First-principles data

GGA-PBEsol run on ordered Sc0.2In0.6Al0.2N [Imm2, #44] finished: aggregate shear-wave velocity V_S = 3.105 km s⁻¹, θ_D^el = 429.3 K